Computed values

Calculations on the reaction Hf(NMe2)4 → HfC8H24N4(H2)* (in which the surface's O-H bond parts, with what it took from the surface in brackets; Hf(NMe2)4 = tetrakis(dimethylamido)hafnium) on non-crystalline Ta2O5 with 4.7 surface OH groups per square nanometer (1.27 nm² periodic slab, gas held at 10 Pa) with transition-state theory on r²SCAN+rVV10 (remark: this method missed its lab check on sticking probabilities; no saddle was found; one patch of a glass that a learned potential made; the product can fall back, so it assumes a further step that takes 1 s; the slab has a lower form) yield a log10 of the net rate per site in s⁻¹ at 150 °C, for this reaction in the absence of competing ones of 4.1, a log10 of the net rate per site in s⁻¹ at 250 °C, for this reaction in the absence of competing ones of 4.1, a log10 of the net rate per site in s⁻¹ at 350 °C, for this reaction in the absence of competing ones of 3.4 and a log10 of the net rate per site in s⁻¹ at 450 °C, for this reaction in the absence of competing ones of 0.3. Calculations on the post-reaction complex for the gas-phase ligand metathesis MoCl4 + AlI3 → MoCl3I + AlClI2 (spin triplet) with ωB97X-D3(BJ) yield an Al-Cl internuclear distance for the bond formed in going from reactants to products of 2.19 Å and a bond order (Mayer) of the Al–Cl bond formed on going from reactants to products of 0.80. Calculations on ScNiSi3 (Cmmm) (r2SCAN structure, axes c < a < b) with HSE06 yield a product of bulk resistivity and electron mean free path for current along a, with constant mean free path of 14.2 ×10⁻¹⁶ Ω m², a ρ₀λ product along b (constant mean free path approximation) of 49.5 ×10⁻¹⁶ Ω m², a c-axis ρ₀λ figure of merit in the constant-mean-free-path approximation of 15.0 ×10⁻¹⁶ Ω m² and a ρ_0λ from the directionally averaged conductivity in the constant-mean-free-path approximation of 19.1 ×10⁻¹⁶ Ω m². With HSE06, we obtain for V_OH defect (one H inside an O vacancy) in amorphous InGaZnO4 (remark: a learned potential made the glass; not checked against measurements; the RPA puts such levels lower in energy; leaves out sites that trap nothing; some of its traps are shallow in r2SCAN, and may ionise in a larger cell) a standard deviation over sites of the Fermi level at which charge states +1 and -1 have equal formation energy of 0.25 eV and a standard deviation of the (+1/-1) charge transition level over sites, after any downhill hop in each charge state of 0.25 eV. With ωB97X-D3(BJ), we obtain for gaseous TiCl(NH2)2 (name: diamidochlorotitanium) a ZPE of 1.365 eV, a lowest normal-mode frequency (harmonic) of 108 cm^-1 and a highest normal-mode frequency (harmonic) of 3650 cm^-1. Calculations on the vapor-phase conversion of MoOCl3 and CO to MoCl3 and CO2 via oxygen transfer with ωB97X-D3(BJ) yield a q_Hirshfeld(Mo) in product 1 of 0.56 e, a r_C–O (new bond in product 2) of 1.16 Å, a Mayer bond order (MBO) of the newly formed C–O bond in the second product of 2.11 and a Hirshfeld atomic charge of C in the second reaction product of 0.35 e. Calculations on a free-standing (001) film of 8 cation layers cut from polar orthorhombic (Pca21) Hf0.5Zr0.5O2 (polar axis c, Hf and Zr in alternate planes, with 1 × (OH⁻ added on the positive face and H⁺ added on the negative face) per 26 Å² cell) with r²SCAN on r²SCAN+rVV10 geometries (remark: not checked against measurements) yield a surface energy per unit area (mean of both faces, relative to the crystal and free H2O at 0 K) of 1.3 J/m^2, a formation energy relative to monoclinic P21/c bulk and gas-phase H2O at 0 K of 320.1 meV per cation and an energy of the parent bulk crystal relative to the bulk monoclinic (P21/c) phase of 55.3 meV per cation. Calculations on the solution-phase reaction HF + Zr(OH)3(NHZrF3) → ZrF4 + Zr(OH)3(NH2) (solvent: water) (undissociated solutes at 1 mol L⁻¹ in pure water, no explicit solvent molecules) with PBE0-D3(BJ)/SMD//B3LYP-D4 (remark: checked against only a few measurements; the continuum hydrates HF too weakly) yield a free energy of reaction ΔG_r (T = 25 °C) of -102.2 kJ mol⁻¹. Calculations on gaseous [Al(NH2)3]2 with PBE0-D3(BJ) yield a dipole moment μ of 0.15 D, a HOMO eigenvalue of -6.43 eV, a computed HOMO-LUMO energy gap of 5.86 eV, a zero-point vibrational correction of 413.2 kJ mol⁻¹, an entropy at 298 K and standard pressure of 481 J/(mol K) and an ω of the strongest IR band (harmonic) of 830 cm^-1. With r²SCAN on r²SCAN+rVV10 geometries, we obtain for intact adsorbed WOCl4 on non-crystalline Al2O3 carrying 7.2 OH per nm² of surface (adsorbate coverage of 0.90 per nm²) (remark: one small patch, and a learned potential made the glass; the surface is metastable, as it has a lower form; a bond of the surface opens) a vacuum level (VL) shift due to the adsorbate, referenced to the adsorbate-free surface of 0.76 eV. With harmonic transition-state theory on RPBE//rev-vdW-DF2, we obtain for BH2OH(ads) → BHOH(ads) + H(ads) on the Ru(0001) surface (remark: a bond is so stretched that an adsorbate may be little more than its pieces) a log10 of the reverse rate coefficient in s⁻¹ per surface site at 300 °C, for unit coverages of the reacting species of 8.7. Calculations on the H⁻ + C2H5⁺ ion-pair channel of gas-phase C2H6 under electron impact (parent molecule: ethane) with r²SCAN-D4//ωB97X-D3(BJ) (remark: not checked against measurements) yield a thermochemical threshold E_th(0 K) of 11.65 eV. With r²SCAN+rVV10, we obtain for a free-standing (11-20) film of 6 cation layers cut from α (corundum, R-3c) Ga2O3 (indexed on a 5.0 × 5.0 × 13.4 Å cell, with 4 H2O taken up on each face per 39 Å² cell) (remark: not checked against measurements; some molecules are loosely bound and turn easily; sensitive to the arrangement of H) an average bond length d_avg of O coordinated to 4 metal atoms at the surface with higher E_vac of 1.99 Å, a ⟨q_Bader⟩ of O bound to 4 cations at the higher-E_vac surface of -1.32 e, an average cation–OH bond length for OH coordinated to 1 cation on the higher-vacuum-level face of 1.88 Å, a mean q_Bader of OH bound to 1 cation (face with higher E_vac) of -0.67 e, a mean length of the bonds from μ_2-OH to cations on the higher-vacuum-level face of 1.94 Å and an avg. Bader charge of 2-fold cation-coordinated OH on the slab face with higher E_vac of -0.66 e. With ωB97M(2)//PBE0-D3(BJ), we obtain for the gas-phase reaction SnH3Ph → SnH3 + Ph (remark: not checked against measurements) an enthalpy of bond dissociation at 298 K of 331.0 kJ mol⁻¹. With harmonic transition-state theory on rev-vdW-DF2, we obtain for the reaction Al(CH3)2* + CuCl* → Al(CH3)2Cl* + Cu* on Al-terminated θ-CuAl2(001) (remark: this method missed its lab check on barriers; the saddle is only one stage's, and another may be higher; a lower minimum lies just before the saddle; DFT didn't follow the whole path) a 200 °C forward rate constant per site at unit coverages, log10(k/s⁻¹) of 13.0, a 300 °C forward rate constant per site at unit coverages, log10(k/s⁻¹) of 13.1 and a 400 °C forward rate constant per site at unit coverages, log10(k/s⁻¹) of 13.1. Calculations on scission of surface-bound Al(CH2CHCH2)I2 into surface-bound AlI2 and CH2CHCH2 on the Al/Rh termination of RhAl(110) with harmonic transition-state theory on r²SCAN+rVV10//rev-vdW-DF2 (remark: the same calculation in rev-vdW-DF2 missed its lab check on barriers; a pose with a barely broken bond is lower) yield a log10 of the reverse rate coefficient in s⁻¹ per surface site at 300 °C, for unit coverages of the reacting species of 3.7. Calculations on a Zn atom (neighbours O at 1.88, 1.91, 1.94 and 2.12 Å; nearest metal Ga at 2.88 Å; 2.39 Å from the defect) at interstitial H (charge +1; as a hydroxyl; nearest metals Zn at 2.4 Å, Zn at 2.4 Å, In at 2.7 Å, In at 2.8 Å and In at 2.8 Å) in amorphous In-Ga-Zn oxide (In:Ga:Zn = 2:1:3) with r²SCAN (remark: such values missed their lab check; a learned potential made the glass) yield a ⁶⁷Zn C_Q of -24.1 MHz and a quadrupole asymmetry parameter η of 0.86. Calculations on the gas-phase DEA reaction WBr4 + e⁻ → WBr3 + Br⁻ with PBE0-D3(BJ)//ωB97X-D3(BJ) (remark: not checked against measurements) yield a thermochemical threshold E_th(0 K) of 0.05 eV. With r²SCAN+rVV10, we obtain for the reaction SiHCl3(g) → SiHCl2* + Cl* (dissociative adsorption) at two neighbouring top atoms (bare Si and bare Si) on H-covered Si(111) surface, apart from the reacting sites (in-plane supercell area 1.15 nm²) (remark: not checked against measurements) a precursor-state adsorption energy before reaction (negative = bound) of -0.33 eV and a reaction energy ΔE, separated reactants → product of -2.53 eV. With rev-vdW-DF2, we obtain for an in-plane S divacancy in free-standing monolayer GaS (remark: such values missed their lab check) a transition level ε(2+/+) measured from the VBM of -0.37 eV, a transition level ε(2+/+) measured down from the CBM of 2.80 eV, a position of the +2/+1 defect transition level relative to E_vac of -6.82 eV, a transition level ε(+/0) measured from the VBM of 0.18 eV, a transition level ε(+/0) measured down from the CBM of 2.25 eV and a position of the +1/0 defect transition level relative to E_vac of -6.27 eV. Calculations on interstitial B (1.6 Å into the orthorhombic Hf0.5Zr0.5O2 from the electrode's outer plane that the polarization points towards; nearest its centre are B at 0.0 Å, O at 1.5 Å and Ti at 2.2 Å) in a stack of TiN(111)/o-Hf0.5Zr0.5O2/TiN(111) heterostructure with extra O at an areal density of 5.6 nm⁻² with PBEsol on r²SCAN geometries (remark: atoms' shifts narrowly missed their lab check; one small model of the interface; the oxide has a head-to-head domain wall; includes a wider rearrangement of the stack; atoms move off their sites) yield an initial-state shift in the 1s binding energy of one nitrogen atom caused by the defect centered 3.2 Å away of -0.04 eV, an initial-state shift in the 1s binding energy of one nitrogen atom caused by the defect centered 3.3 Å away of -0.05 eV, an initial-state ΔBE(O 1s) due to the defect (single atom, lower ΔBE of 2 site types 3.3 Å from defect center) of -0.06 eV and a change in O 1s binding energy on introducing the defect (initial-state model, single atom, higher in value of 2 kinds of site 3.3 Å from the defect centre) of 0.31 eV. With LDA, we obtain for Lu-doped rutile TiO2 with 2 Lu replacing Ti and 1 O vacancy per 16 formula units (lowest-energy arrangement identified, zero stress, space group P1, ideal rutile cell setting with a ≤ b) (remark: not checked against measurements; the rutile cell can't hold a distortion that may lower it; the cell is polar, so this may be a frozen ferroelectric's response; undoped rutile TiO2 comes out much too soft; includes local shifts around the defects) a polarization P from ionic displacements and formal charges of 9.1 μC/cm2. Calculations on a pair of neutral Si and Rb atoms in vacuum (lowest-energy state found, μ > 0 for Rb(δ+) polarity) with scalar-relativistic r²SCAN yield a dipole moment function μ(R) at R = 0.5 Å of 1.49 D, a dipole moment function μ(R) at R = 0.6 Å of 3.10 D, a dipole moment function μ(R) at R = 0.7 Å of 4.33 D, a dipole moment function μ(R) at R = 0.8 Å of 4.35 D, a dipole moment function μ(R) at R = 0.9 Å of 4.70 D and a dipole moment function μ(R) at R = 1 Å of 4.28 D. With LAK ΔSCF on r²SCAN geometries, we obtain for a Ga atom (with a share of the trapped electrons; neighbours O at 1.86, 1.91 and 1.93 Å; nearest metal Ga at 2.43 Å; 2.97 Å from the defect) at interstitial H (charge -1; as a hydroxyl; nearest metals Ga at 2.4 Å, In at 2.6 Å, Ga at 2.9 Å, Ga at 3.0 Å and Ga at 3.1 Å) in a-In-Ga-O (cation ratio In:Ga = 1:1) (remark: not checked against measurements; a learned potential made the glass; metals trap two of the electrons, and in HSE06 such forms are almost never as stable as charge +1; includes a lasting rearrangement of the glass; without the cell's charged background, about 0.2 eV higher per unit of positive charge) a Ga 2p core-level binding energy shift relative to the Ga average in the defect-free film of -0.35 eV. Calculations on an O atom (bonded to C and Al, and to Hf of the surface) of intact adsorbed AlMe2(OiPr) on amorphous HfO2 with 6.7 OH per nm² (coverage 0.84 per nm²) with PBEsol ΔSCF on r²SCAN+rVV10 geometries (remark: not checked against measurements; one small patch, and a learned potential made the glass) yield a ΔBE(O 1s) vs. O bonded to C and Al in AlMe2(OiPr)(g) of -0.98 eV. With transition-state theory on r²SCAN+rVV10, we obtain for the reaction Si-OH + H2O → Si-OH + H2O of one molecule with one Si-OH bond in Si36O75H6 model of amorphous SiO2 with a 1:6 OH-to-Si ratio (attack at Si in 4-fold O coordination, leaving O attached to 1 H and 1 Si with a bond angle of 114°, at one 1.62 Å bond selected for a low-energy TS) (remark: not checked against measurements; the glass is a bond-switching model; the highest of 2 saddles; no tunnelling or back reaction) a decadic logarithm of the kinetic prefactor in s⁻¹ with the zero-point vibrational term at 900 °C of 12.4. With HSE06 on r²SCAN geometries, we obtain for an In atom (bonded to 6 O at 2.08 to 2.37 Å) in amorphous In2O3 (pristine, quenched model 2) (remark: such values missed their lab check, which had only other elements; a learned potential made the glass) a ¹¹⁵In nuclear quadrupole coupling constant (C_Q) of -244 MHz. With scalar-relativistic PBE0, we obtain for an isolated pair of neutral V and Ba atoms (lowest electronic state found, relative to the separate atoms) (remark: not checked against measurements) a pair interaction energy at an interatomic distance of 1.3 Å of 47.83 eV, a pair interaction energy at an interatomic distance of 1.4 Å of 31.53 eV, a pair interaction energy at an interatomic distance of 1.5 Å of 20.72 eV, a pair interaction energy at an interatomic distance of 1.6 Å of 13.50 eV, a pair interaction energy at an interatomic distance of 1.8 Å of 5.423 eV and a pair interaction energy at an interatomic distance of 2 Å of 1.769 eV. With r²SCAN+rVV10, we obtain for tetragonal HfO2 in P42/nmc with non-compensating O vacancies at 3.12% of the O sites (epitaxially matched to polar-phase (111) at 0% in-plane biaxial strain, oriented to minimize its own energy, Hf32O62 cell) (remark: not checked against measurements) an ε_∞ (mean) of 5.10. Calculations on an isolated pair of neutral C and W atoms (lowest electronic state found, head-on collision, by centre-of-mass energy) with scalar-relativistic ωB97M-V (remark: not checked against measurements; lacks spin-orbit coupling, which matters here) yield an internuclear separation at closest approach for E = 1 eV of 1.325 Å, an internuclear separation at closest approach for E = 3 eV of 1.285 Å, an internuclear separation at closest approach for E = 10 eV of 1.189 Å, an internuclear separation at closest approach for E = 30 eV of 1.041 Å and an internuclear separation at closest approach for E = 100 eV of 0.837 Å. With ωB97M-V//ωB97X-D3(BJ), we obtain for gaseous HfCp2(OH) (name: bis(cyclopentadienyl)(hydroxo)hafnium) (remark: not checked against measurements) a VIE of 5.53 eV and an adiabatic ionization energy of 5.46 eV. Calculations on Magnéli phase V5O9 (P-1, #2) with rev-vdW-DF2 (remark: not checked against measurements; open d shells are described poorly without a U) yield a ΔH_f(298 K) from V(s) and O2(g, 1 bar), harmonic approximation of -2.501 eV atom⁻¹.